DFT results

Compound	System	Functional	Effective coordination number of Gd	d_mean(Gd), bond length [Å]	Effective coordination number of Zr	d_mean(Zr), bond length [Å]	Effective coordination number of O	d_mean(O), bond length [Å]
polar orthorhombic (Pca21) ZrO2 with Gd on 6.25% of the cation sites and compensating vacancies on 1.56% of the O sites	clamped to the polar phase's (001) plane at -2% biaxial strain, in its own lowest orientation, one quasi-random Zr30Gd2O63 cell	r2SCAN+rVV10	6.9	2.320	6.6	2.139	3.4	2.144